Calculated properties

According to ωB97M-V/SMD//B3LYP-D4, the oxidation of the Si–H bond in the SiGeSn cluster model Si(SiH$_{3}$)(SnH$_{3}$)(OH)–H by H$_{2}$O$_{2}$ in aqueous solution (+3 explicit H2O, 1 M etchant, 1-step oxidation) (remark: this method missed its lab check; a lower path may exist) has a gas-phase electronic term ΔE‡_gas of the Gibbs energy of activation at 25 °C of 44.2 kJ mol⁻¹, a solvation part of ΔG$_{act}$ (continuum model, T = 25 °C) of 40.1 kJ mol⁻¹, a ΔZPE term of the free-energy barrier ΔG‡ at 25 °C of -2.7 kJ mol⁻¹ and a finite-temperature enthalpy correction to the Gibbs free energy barrier (without ZPVE) at 25 °C of -0.1 kJ mol⁻¹.